Calculated properties

Si nitride Si-N scission by H<sub>3</sub>PO<sub>4</sub> (Si(NHSiH<sub>3</sub>)(NH<sub>2</sub>)<sub>2</sub>-NHSiH<sub>3</sub> cluster, aqueous phase) (3 extra explicit H2O, [etchant] = 1 M, associative pathway) was studied in ωB97M-V/C-PCM//B3LYP-D4 (remark: this method missed its lab check; the change with temperature is unreliable; probably overstates the barrier, as another protonated group would leave first; ωB97M-V's Si-N barriers are far below those from measured etch rates), where its log10 of the Eyring rate per bond in s⁻¹ (80 °C, 1 mol/L of etchant) equals 4.3 and its log10 of the Eyring rate per bond in s⁻¹ (160 °C, 1 mol/L of etchant) equals 5.6. Within LC-ωPBE-D3(BJ)/SMD//B3LYP-D4, Si-Si oxidation in Si(SiH<sub>3</sub>)(OH)<sub>2</sub>-SiH<sub>3</sub> (Si cluster model) by aqueous H<sub>2</sub>O<sub>2</sub> + NH<sub>3</sub> (1 mol dm⁻³ preassociated etchant, 3 further water molecules treated explicitly, oxidation in more than one elementary step) (remark: this method missed its lab check; the change with temperature is unreliable) is found to have a log10 of the Eyring rate per bond in s⁻¹ (80 °C, 1 mol/L of preassociated etchant) of 2.1. Within ωB97M-V/C-PCM//B3LYP-D4, the aqueous-phase hydrolysis of the Si-Ge linkage by water in the Si(GeH<sub>3</sub>)F<sub>2</sub>-GeH<sub>3</sub> cluster representing SiGe (associative reaction in pure water with 3 more waters included explicitly) (remark: this method missed its lab check; the change with temperature is unreliable; ωB97M-V's barriers for Ge and SiGe are far above those from measured etch rates) is found to have a log10 of the Eyring rate per bond in s⁻¹ (80 °C, in pure water) of 0.0 and a log10 of the Eyring rate per bond in s⁻¹ (160 °C, in pure water) of 0.9. the cleavage of the Si–Ge bond by aqueous NH<sub>2</sub>O⁻ in the Si(GeH<sub>3</sub>)(OH)<sub>2</sub>-GeH<sub>3</sub> cluster model of SiGe (3 extra explicit H2O, [etchant] = 1 M, associative pathway) was studied in ωB97M-V/C-PCM//B3LYP-D4 (remark: this method missed its lab check; the change with temperature is unreliable; ωB97M-V's barriers for Ge and SiGe are far above those from measured etch rates), where its log10 of the Eyring rate per bond in s⁻¹ (80 °C, 1 mol/L of etchant) equals 6.0. the oxidation of the Ge–Ge bond in the Ge model cluster GeHF<sub>2</sub>-GeH<sub>3</sub> by aqueous H<sub>2</sub>O<sub>2</sub> (reactants plus 3 explicit H2O, etchant conc. 1 M, multistep oxidative route) was studied in ωB97M-V/C-PCM//B3LYP-D4 (remark: this method missed its lab check; the change with temperature is unreliable; ωB97M-V's barriers for Ge and SiGe are far above those from measured etch rates), where its log10 of the Eyring rate per bond in s⁻¹ (80 °C, 1 mol/L of etchant) equals -5.4. the aqueous oxidation of the Ge-Si bond of Ge(SiH3)(OH)2-SiH3 (a cluster model of SiGe) by Br2 (3 further explicit waters, etchant at 1 mol/L, one-step oxidation) was studied in LC-ωPBE-D3(BJ)/SMD//B3LYP-D4 (remark: this method missed its lab check; the change with temperature is unreliable; ωB97M-V's barriers for Ge and SiGe are far above those from measured etch rates), where its log10 of the Eyring rate per bond in s⁻¹ (80 °C, 1 mol/L of etchant) equals -3.5. Within LC-ωPBE-D3(BJ)/SMD//B3LYP-D4, the wet-etch step in which HCl in water breaks the In-As bond of the InAs cluster model In(OH)<sub>2</sub>(H<sub>2</sub>O)-AsH<sub>2</sub> (with 3 extra waters treated explicitly, 1 mol L⁻¹ preassembled etchant, metal first coordinates the incoming group) (remark: this method missed its lab check; the change with temperature is unreliable; the metal has fewer neighbors than in many solids, so may react far more easily than its film; the metal may hold too few waters; ωB97M-V's barriers on metals are below measured ones) is found to have a log10 of the Eyring rate per bond in s⁻¹ (80 °C, 1 mol/L of preassociated etchant) of -0.1. Within PBE0-D3(BJ)/SMD//B3LYP-D4, the reaction of Si(NH<sub>2</sub>)<sub>3</sub>-N(SiH<sub>3</sub>)<sub>2</sub> (Si3N4 cluster model) with two HF in water to break the Si–N bond (3 extra explicit H2O, [preassociated etchant] = 1 M, associative mechanism) (remark: this method missed its lab check; the change with temperature is unreliable; probably overstates the barrier, as another protonated group would leave first; another path, with a much lower barrier, may be taken instead; ωB97M-V's Si-N barriers are far below those from measured etch rates) is found to have a log10 of the Eyring rate per bond in s⁻¹ (80 °C, 1 mol/L of preassociated etchant) of 1.9. Within DLPNO-CCSD(T)/CBS//B3LYP-D4 plus ωB97M-V/SMD solvation, the aqueous cleavage of the Si-Si bond of SiH2(OH)-SiH2CH3 (a cluster model of carbon-doped silicon) by HF (3 extra explicit H2O, [etchant] = 1 M, associative pathway) (remark: this method missed its lab check; the change with temperature is unreliable) is found to have a log10 of the Eyring rate per bond in s⁻¹ (80 °C, 1 mol/L of etchant) of -5.5. the aqueous cleavage of the Si-O bond of Si(OSiH3)2(CH3)-OSiH3 (a cluster model of a low-k organosilicate) by HF (3 further explicit waters, etchant at 1 mol/L, associative path) was studied in DLPNO-CCSD(T)/CBS//B3LYP-D4 plus ωB97M-V/SMD solvation (remark: this method missed its lab check; the change with temperature is unreliable), where its log10 of the Eyring rate per bond in s⁻¹ (80 °C, 1 mol/L of etchant) equals -1.7. Within r2SCAN-D4/SMD//B3LYP-D4, the aqueous cleavage of the Si-O bond of Si(OSiH3)2(NH2)-OSiH3 (a cluster model of silicon oxynitride) by water (helped by H3PO4) (3 further explicit waters, etchant at 1 mol/L, associative path) (remark: this method missed its lab check; the change with temperature is unreliable) is found to have a log10 of the Eyring rate per bond in s⁻¹ (80 °C, 1 mol/L of etchant) of 6.9 and a log10 of the Eyring rate per bond in s⁻¹ (160 °C, 1 mol/L of etchant) of 6.0. Within r2SCAN-D4/SMD//B3LYP-D4, the wet-chemical step in which aqueous OH⁻ breaks the Si-F bond on post-halogen-etch silicon (modeled as the cluster Si(SiH<sub>3</sub>)<sub>3</sub>-F) (no further explicit waters, etchant at 1 mol/L, associative path) (remark: this method missed its lab check; the change with temperature is unreliable; with so few waters the separated reactants lie too high, so the etchant seems too reactive) is found to have a log10 of the Eyring rate per bond in s⁻¹ (80 °C, 1 mol/L of etchant) of 8.1. Within PBE0-D3(BJ)/SMD//B3LYP-D4, the aqueous cleavage of the Si-O bond of Si((CH2)3NH2)(OH)2-OSiH3 (a cluster model of a low-k film or a silane's monolayer) by HF (3 extra explicit H2O, [etchant] = 1 M, associative pathway) (remark: this method missed its lab check; the change with temperature is unreliable) is found to have a log10 of the Eyring rate per bond in s⁻¹ (80 °C, 1 mol/L of etchant) of 4.1. Within ωB97M-V/C-PCM//B3LYP-D4, Si–O bond cleavage in the silicon oxynitride cluster model Si(NHSiH<sub>3</sub>)<sub>2</sub>(OH)-OSiH<sub>3</sub> by OH⁻ in aqueous solution (3 extra explicit H2O, [etchant] = 1 M, associative pathway) (remark: this method missed its lab check; the change with temperature is unreliable) is found to have a log10 of the Eyring rate per bond in s⁻¹ (80 °C, 1 mol/L of etchant) of 6.1. the wet chemical oxidation of the Ge-Si bond in SiGe (cluster model Ge(SiH<sub>3</sub>)(OH)<sub>2</sub>-SiH<sub>3</sub>) by aqueous H<sub>2</sub>O<sub>2</sub> (reactants plus 4 explicit H2O, etchant conc. 1 M, multistep oxidative route) was studied in LC-ωPBE-D3(BJ)/SMD//B3LYP-D4 (remark: this method missed its lab check; the change with temperature is unreliable; ωB97M-V's barriers for Ge and SiGe are far above those from measured etch rates), where its log10 of the Eyring rate per bond in s⁻¹ (80 °C, 1 mol/L of etchant) equals -6.9. the H<sub>3</sub>PO<sub>4</sub>-assisted attack of water on Si(OH)<sub>3</sub>-OGa(OH)<sub>2</sub>(H<sub>2</sub>O) (a cluster representing gallium silicate) that breaks the Si–O bond in aqueous solution (3 extra explicit H2O, [etchant] = 1 M, associative pathway) was studied in ωB97M-V/C-PCM//B3LYP-D4 (remark: this method missed its lab check; the change with temperature is unreliable; the metal has fewer neighbors than in many solids, so may react far more easily than its film; the metal may hold too few waters; forms with a further bridge, which can be much lower, were left out), where its log10 of the Eyring rate per bond in s⁻¹ (80 °C, 1 mol/L of etchant) equals 1.5 and its log10 of the Eyring rate per bond in s⁻¹ (160 °C, 1 mol/L of etchant) equals 1.5. Si nitride Si-N bond cleavage by NH<sub>2</sub>O⁻ (Si(OH)<sub>3</sub>-NH<sub>2</sub> cluster, aqueous phase) (3 extra explicit H2O, [etchant] = 1 M, associative pathway) was studied in PBE0-D3(BJ)/SMD//B3LYP-D4 (remark: this method missed its lab check; the change with temperature is unreliable; ωB97M-V's Si-N barriers are far below those from measured etch rates), where its log10 of the Eyring rate per bond in s⁻¹ (80 °C, 1 mol/L of etchant) equals 6.2. the cleavage of the B–O bond by aqueous OH⁻ in the B(OH)<sub>2</sub>-OB(OH)<sub>2</sub> cluster model of B<sub>2</sub>O<sub>3</sub> (3 extra explicit H2O, [etchant] = 1 M, associative pathway) was studied in DLPNO-CCSD(T)/CBS//B3LYP-D4 plus ωB97M-V/SMD solvation (remark: this method missed its lab check; the change with temperature is unreliable), where its log10 of the Eyring rate per bond in s⁻¹ (80 °C, 1 mol/L of etchant) equals 6.0. aqueous Si–F bond breaking by H2O with NH<sub>3</sub> as promoter in Si(SiH<sub>3</sub>)<sub>3</sub>–F (cluster model for Si following halogen-based etching) (3 extra explicit H2O, [etchant] = 1 M, associative pathway) was studied in r2SCAN-D4/SMD//B3LYP-D4 (remark: this method missed its lab check; the change with temperature is unreliable), where its log10 of the Eyring rate per bond in s⁻¹ (80 °C, 1 mol/L of etchant) equals 6.9. Within PBE0-D3(BJ)/SMD//B3LYP-D4, the reaction Si(OH)<sub>3</sub>-SiH<sub>3</sub> + F⁻ (Si-Si cleavage, aqueous, Si cluster model) (4 extra explicit H2O, [etchant] = 1 M, associative pathway) (remark: this method missed its lab check; the change with temperature is unreliable) is found to have a log10 of the Eyring rate per bond in s⁻¹ (80 °C, 1 mol/L of etchant) of 4.5. the aqueous oxidation of the Si-Si bond of SiH2-SiH2 in the ring SiH2(SiH2)3 (a cluster model of amorphous silicon) by H2O2 (3 further explicit waters, etchant at 1 mol/L, one-step oxidation) was studied in PBE0-D3(BJ)/SMD//B3LYP-D4 (remark: this method missed its lab check; the change with temperature is unreliable), where its log10 of the Eyring rate per bond in s⁻¹ (80 °C, 1 mol/L of etchant) equals -3.3. the aqueous cleavage of the Si-O bond of Si(CH(CH3)2)(OH)2-OSiH3 (a cluster model of a low-k film or a silane's monolayer) by F⁻ (3 extra explicit H2O, [etchant] = 1 M, associative pathway) was studied in PBE0-D3(BJ)/SMD//B3LYP-D4 (remark: this method missed its lab check; the change with temperature is unreliable), where its log10 of the Eyring rate per bond in s⁻¹ (80 °C, 1 mol/L of etchant) equals -0.3. the aqueous cleavage of the Si-N bond of Si(OH)3-NHBH2 (a cluster model of SiBN) by HF with H3O⁺ (3 further explicit waters, etchant at 1 mol/L, its parts already together, associative path) was studied in ωB97M-V/C-PCM//B3LYP-D4 (remark: this method missed its lab check; the change with temperature is unreliable; ωB97M-V's Si-N barriers are far below those from measured etch rates), where its log10 of the Eyring rate per bond in s⁻¹ (80 °C, 1 mol/L of preassociated etchant) equals 0.6. Within LC-ωPBE-D3(BJ)/SMD//B3LYP-D4, the oxidation of the Ge–Ge bond in the Ge model cluster GeH<sub>2</sub>F-GeH<sub>3</sub> by aqueous H<sub>2</sub>O<sub>2</sub> (reactants plus 3 explicit H2O, etchant conc. 1 M, multistep oxidative route) (remark: this method missed its lab check; the change with temperature is unreliable; ωB97M-V's barriers for Ge and SiGe are far above those from measured etch rates) is found to have a log10 of the Eyring rate per bond in s⁻¹ (80 °C, 1 mol/L of etchant) of -11.1. Within r2SCAN-D4/SMD//B3LYP-D4, Si–O bond cleavage in SiH<sub>2</sub>(OSiH<sub>3</sub>)–OSiH<sub>3</sub> (HSQ cluster model) by H<sub>3</sub>PO<sub>4</sub> in aqueous solution (3 extra explicit H2O, [etchant] = 1 M, associative pathway) (remark: this method missed its lab check; the change with temperature is unreliable) is found to have a log10 of the Eyring rate per bond in s⁻¹ (80 °C, 1 mol/L of etchant) of 1.9 and a log10 of the Eyring rate per bond in s⁻¹ (160 °C, 1 mol/L of etchant) of 2.0. the cleavage of the Si–H bond in SiH(SiH<sub>3</sub>)<sub>2</sub>-H (Si cluster model) by aqueous HF<sub>2</sub>⁻ (1 further explicit water, etchant at 1 mol/L, associative path) was studied in LC-ωPBE-D3(BJ)/SMD//B3LYP-D4 (remark: this method missed its lab check; the change with temperature is unreliable; B3LYP-D4 and ωB97M-V disagree, so the saddle may be misplaced; with so few waters the separated reactants lie too high, so the etchant seems too reactive), where its log10 of the Eyring rate per bond in s⁻¹ (80 °C, 1 mol/L of etchant) equals -2.6. H<sub>2</sub>SO<sub>4</sub> attack on cluster-modeled low-k organosilicate (Si(OSiH<sub>3</sub>)<sub>2</sub>(CH<sub>3</sub>)-OSiH<sub>3</sub>) in water with Si-O bond rupture (3 extra explicit H2O, [preassociated etchant] = 1 M, associative mechanism) was studied in ωB97M-V/C-PCM//B3LYP-D4 (remark: this method missed its lab check; the change with temperature is unreliable), where its log10 of the Eyring rate per bond in s⁻¹ (80 °C, 1 mol/L of preassociated etchant) equals -0.6 and its log10 of the Eyring rate per bond in s⁻¹ (160 °C, 1 mol/L of preassociated etchant) equals 0.0. the gallium silicate model compound Si(OH)<sub>3</sub>-OGa(OH)<sub>2</sub>(H<sub>2</sub>O) undergoing neutral Si–O hydrolysis in aqueous medium (associative reaction in pure water with 3 more waters included explicitly) was studied in ωB97M-V/C-PCM//B3LYP-D4 (remark: this method missed its lab check; the change with temperature is unreliable; the metal has fewer neighbors than in many solids, so may react far more easily than its film; the metal may hold too few waters; forms with a further bridge, which can be much lower, were left out), where its log10 of the Eyring rate per bond in s⁻¹ (80 °C, in pure water) equals 1.2 and its log10 of the Eyring rate per bond in s⁻¹ (160 °C, in pure water) equals 2.2. Within PBE0-D3(BJ)/SMD//B3LYP-D4, the aqueous cleavage of the Ge-Si bond of GeH-Si at a corner of a ten-atom cage cut from silicon and capped with H, as on a (111) face, with Si elsewhere (a cluster model of SiGe) by F⁻ (direct mechanism with no adduct intermediate, 3 additional explicit waters, etchant concentration 1 mol/L) (remark: this method missed its lab check; the change with temperature is unreliable; ωB97M-V's barriers for Ge and SiGe are far above those from measured etch rates) is found to have a log10 of the Eyring rate per bond in s⁻¹ (80 °C, 1 mol/L of etchant) of -15.0. Within PBE0-D3(BJ)/SMD//B3LYP-D4, the aqueous cleavage of the Si-F bond of Si(OSiH3)3-F (a cluster model of fluorinated SiO2) by OH⁻ (3 extra explicit H2O, [etchant] = 1 M, associative pathway) (remark: this method missed its lab check; the change with temperature is unreliable; rough, as its top isn't a saddle) is found to have a log10 of the Eyring rate per bond in s⁻¹ (80 °C, 1 mol/L of etchant) of 4.1. Within r2SCAN-D4/SMD//B3LYP-D4, the aqueous cleavage of the Zn-O bond of Zn(OH)(H2O)2-OIn(OH)2(H2O) (a cluster model of an oxide of In, Ga, Zn or Sn, such as IGZO or ITO) by oxalic acid (3 added explicit waters, c(etchant) = 1 mol/L, via initial addition of the new group to the metal) (remark: this method missed its lab check; the change with temperature is unreliable; rough, as its top isn't a saddle; the metal has fewer neighbors than in many solids, so may react far more easily than its film; the metal may hold too few waters; ωB97M-V's barriers on metals are below measured ones; forms with a further bridge, which can be much lower, were left out) is found to have a log10 of the Eyring rate per bond in s⁻¹ (80 °C, 1 mol/L of etchant) of 6.9. HF attack on SiCl<sub>3</sub>-Cl with Si–Cl cleavage in water (3 extra explicit H2O, [etchant] = 1 M, associative pathway) was studied in PBE0-D3(BJ)/SMD//B3LYP-D4 (remark: this method missed its lab check; the change with temperature is unreliable), where its log10 of the Eyring rate per bond in s⁻¹ (80 °C, 1 mol/L of etchant) equals 2.3.